{"compound": "Sc2Ti2Sn2O", "space_group": "I4/mmm", "system": "(100) surface, 8.2 Å film", "method": "DFT-LDA", "electron work function [eV]": 3.75}
{"compound": "NpAsS", "space_group": "P4/nmm, No. 129", "system": "neutral S-on-As antisite, cell size N_atoms = 24", "method": "DFT (PBEsol)", "remark": "doubtful", "total spin magnetic moment of the cell [Bohr magnetons]": 28.47}
{"compound": "Hf10VSnSb4", "space_group": "C2, No. 5", "system": "Sb-site Bi, 1 out of 8", "method": "HSE06 hybrid DFT", "N(E) within ~0.4 eV of EF [states/eV per atom]": 0.580}
{"compound": "In2AlGa3N6", "space_group": "Pm, No. 6", "method": "SCAN+rVV10", "remark": "doubtful: it includes the strain energy of another functional's geometry", "enthalpy of mixing ΔH_mix from the Pmn21 end members InGa2N3 and InAl2N3 [meV atom⁻¹]": -3.196}
{"compound": "TiSiO4", "space_group": "P63mc, No. 186", "method": "HSE06 hybrid DFT", "a-axis length [angstrom]": 5.567, "c-axis lattice parameter [angstrom]": 9.079, "D_calc [g/cm3]": 1.907, "average nearest-neighbor distance [angstrom]": 1.646, "shortest interatomic distance [angstrom]": 1.617}
{"compound": "Fe11Co2Pt2Ni", "space_group": "Pmm2, No. 25", "method": "DFT (PBEsol)", "N(E) within ~0.4 eV of EF [states/eV per atom]": 0.900, "spin polarization near the Fermi level [%]": -51.61, "largest on-site spin moment [Bohr magnetons]": 2.786}
{"compound": "Sb5Se5S2", "space_group": "C2/m", "system": "(100) surface, 6.6 Å film", "method": "DFT (PBEsol)", "remark": "doubtful", "N(E) within ~0.2 eV of EF [states/eV per atom]": 0.257}
{"compound": "Mg2RuGa", "space_group": "P63/mmc", "system": "(10-10) surface, 3.7 Å film", "method": "HSE06 hybrid DFT", "electron work function [eV]": 3.33}